With HSE03, we obtain for a neutral S vacancy (site 2 of 2) in trigonal Pt5S4Se6 [No. 164] (45-atom cell) a theoretical largest spacing between adjacent energy levels near the Fermi level of 0.292 eV and a theoretical gap between the highest occupied and lowest unoccupied levels of 0.054 eV. Experiment gives undoped Ta2O5 (phase not stated) a band gap of 3.9 eV. With r2SCAN meta-GGA, we obtain for the neutral Ti interstitial in orthorhombic tantalum pentoxide [No. 65] (28-atom cell) a theoretical largest spacing between adjacent energy levels near the Fermi level of 2.309 eV and a theoretical gap between the highest occupied and lowest unoccupied levels of 0.594 eV. When undoped SiO2 (phase not stated) is measured, the band gap is 9.0 eV (300 K). Calculations on Br substituting for O (site 1 of 3) in SiO2 [C2/c] (4.17% Br) with HSE06 hybrid DFT yield a theoretical largest spacing between adjacent energy levels near the Fermi level of 3.022 eV, a theoretical gap between the highest occupied and lowest unoccupied levels of 2.612 eV, a total spin magnetic moment of the cell of 1 μ_B and a maximum local spin moment of 0.133 μ_B. Calculations on In substituting for Al in GaAlB2As4 [Amm2] (1 in 4) with DD-r2SCANH yield a theoretical largest spacing between adjacent energy levels near the Fermi level of 1.185 eV and a theoretical gap between the highest occupied and lowest unoccupied levels of 1.185 eV. Calculations on substitutional Se on the Te site in monoclinic strontium tellurite [No. 14] (1 in 8) with DD-r2SCANH yield a theoretical largest spacing between adjacent energy levels near the Fermi level of 6.505 eV and a theoretical gap between the highest occupied and lowest unoccupied levels of 6.505 eV. In experiments on undoped Cu2CdGeSe4 (α, stannite type, I-42m), the band gap is 1.29 eV. With PBE0-1/3, we obtain for Mo substituting for Ge in stannite Cu2CdGeSe4 [I-42m] (1 in 5) a theoretical largest spacing between adjacent energy levels near the Fermi level of 2.412 eV, a theoretical gap between the highest occupied and lowest unoccupied levels of 2.412 eV, a total spin magnetic moment of the cell of 2 μ_B and a maximum local spin moment of 1.775 μ_B. Calculations on Ni substituting for In in a sheet of InSbGeTe4 (1 in 4) with HSE06 hybrid DFT yield a theoretical largest spacing between adjacent energy levels near the Fermi level of 0.406 eV, a theoretical gap between the highest occupied and lowest unoccupied levels of 0.000 eV and a maximum local spin moment of 1.128 μ_B. With HSE06 hybrid DFT, we obtain for substitutional Pt on the Mn site in monoclinic H2MnPCO6 [No. 12] (1 in 4) a theoretical largest spacing between adjacent energy levels near the Fermi level of 3.154 eV, a theoretical gap between the highest occupied and lowest unoccupied levels of 3.154 eV, a total spin magnetic moment of the cell of 17 μ_B and a maximum local spin moment of 4.502 μ_B. Calculations on In3AlO6 [P-6m2] with HSE06 hybrid DFT yield a theoretical largest spacing between adjacent energy levels near the Fermi level of 2.780 eV and a theoretical gap between the highest occupied and lowest unoccupied levels of 2.780 eV. With HSE06+D3(BJ), we obtain for trigonal InSiTe3 [No. 162] a theoretical largest spacing between adjacent energy levels near the Fermi level of 0.772 eV and a theoretical gap between the highest occupied and lowest unoccupied levels of 0.772 eV. With WC, we obtain for rhombohedral Ag3NO3Se [No. 161] a theoretical largest spacing between adjacent energy levels near the Fermi level of 0.624 eV and a theoretical gap between the highest occupied and lowest unoccupied levels of 0.624 eV. With DFT-LDA, we obtain for a neutral Ga antisite on the Al site (next to 2 P and 2 Sb) in orthorhombic Ga3Al2P4Sb [No. 44] (50-atom cell) a theoretical largest spacing between adjacent energy levels near the Fermi level of 0.701 eV and a theoretical gap between the highest occupied and lowest unoccupied levels of 0.701 eV. With BEEF-vdW, we obtain for substitutional Se on the S site in rhombohedral HgIn4P4S [No. 160] (1 in 4) a theoretical largest spacing between adjacent energy levels near the Fermi level of 0.432 eV and a theoretical gap between the highest occupied and lowest unoccupied levels of 0.432 eV. With HISS, we obtain for substitutional P on the vanadium site in dreyerite (bismuth vanadate) (25% P) a theoretical largest spacing between adjacent energy levels near the Fermi level of 4.694 eV and a theoretical gap between the highest occupied and lowest unoccupied levels of 4.694 eV. With HSE06+D3(BJ), we obtain for Sb substituting for Bi (next to 3 S and 3 Te) in Bi2S2Te [R3m] (1 in 14) a theoretical largest spacing between adjacent energy levels near the Fermi level of 1.251 eV and a theoretical gap between the highest occupied and lowest unoccupied levels of 1.251 eV. With DFT (PBEsol), we obtain for BeZn2S3 [Imm2] a theoretical largest spacing between adjacent energy levels near the Fermi level of 2.872 eV and a theoretical gap between the highest occupied and lowest unoccupied levels of 2.872 eV. Calculations on trigonal InGa3Te3S [No. 156] with HSE06+D3(BJ) yield a theoretical largest spacing between adjacent energy levels near the Fermi level of 0.898 eV and a theoretical gap between the highest occupied and lowest unoccupied levels of 0.898 eV. Experimentally, undoped CuSbS2 (Pnma) has a band gap of 1.5 eV. Calculations on substitutional C on the S site (3-fold site) in chalcostibite copper antimony disulfide (6.25% C) with r2SCAN+SOC (remark: doubtful: the cells may differ in a second way, such as a distortion that only some of them made, so their differences needn't come from the stated change) yield a theoretical largest spacing between adjacent energy levels near the Fermi level of 0.710 eV. Calculations on Zn substituting for Fe in La2FeAlO6 [I4/m] (1 in 4) with HSE06 hybrid DFT (remark: not the ground state; doubtful) yield a theoretical largest spacing between adjacent energy levels near the Fermi level of 1.509 eV. With r2SCANh, we obtain for Sb substituting for Te (4-fold site) in Cs2Te3 [Immm] (1 in 21) (remark: doubtful: the cells may differ in a second way, such as a distortion that only some of them made, so their differences needn't come from the stated change) a theoretical largest spacing between adjacent energy levels near the Fermi level of 1.003 eV and a theoretical gap between the highest occupied and lowest unoccupied levels of 1.003 eV. With r2SCAN+rVV10, we obtain for orthorhombic CuCoSnS4 [No. 74] a theoretical largest spacing between adjacent energy levels near the Fermi level of 0.550 eV and a theoretical gap between the highest occupied and lowest unoccupied levels of 0.550 eV. With DFT (PBEsol), we obtain for Na4NpO5 [I4/m] a theoretical largest spacing between adjacent energy levels near the Fermi level of 1.404 eV and a theoretical gap between the highest occupied and lowest unoccupied levels of 0.724 eV. With DFT (PBEsol), we obtain for a neutral Cu vacancy in triclinic Cu2ZnSiSSe3 [No. 1] (40-atom cell) a theoretical largest spacing between adjacent energy levels near the Fermi level of 0.757 eV and a theoretical gap between the highest occupied and lowest unoccupied levels of 0.000 eV. With HISS+SOC, we obtain for S substituting for Se in CdInGaSe2Te2 [C2] (1 in 10) a theoretical largest spacing between adjacent energy levels near the Fermi level of 1.999 eV and a theoretical gap between the highest occupied and lowest unoccupied levels of 1.999 eV.